DFT results

crystal  space group  system  theory  integrated p spin density inside the atomic PAW sphere [electrons]
wurtzite AlN  P6₃mc  pair made of carbon substituting for nitrogen and carbon substituting for nitrogen, charge +3, spin 1/2, about Cs symmetry, nucleus: N with 5 Al at 1.87 to 2.19 Å, 4.34 Å from the atom with the most spin  DFT-HSE06  0.010
HfSiO₄  I4₁/amd  manganese substituting for hafnium, charge 0, spin 3/2, about C2v symmetry, nucleus: O with 1 Si at 1.65 Å, 1 Mn at 1.92 Å and 1 Hf at 2.37 Å, 1.92 Å from the atom with the most spin, mean of 2 alike  DFT-HSE06  -0.016
alpha-Al₂O₃  R3̄c  pair made of lanthanum substituting for aluminum and lanthanum substituting for aluminum, charge -1, spin 1/2, about C1 symmetry, nucleus: O with 3 Al at 1.81 to 2.01 Å and 1 La at 2.45 Å, 2.45 Å from the atom with the most spin  DFT-HSE06  0.013
wurtzite GaN  P6₃mc  pair made of calcium substituting for gallium and aluminum substituting for gallium, charge 0, spin 1/2, about C1 symmetry, nucleus: N with 4 Ga at 1.92 to 1.96 Å, 2.89 Å from the atom with the most spin  DFT-HSE06  0.045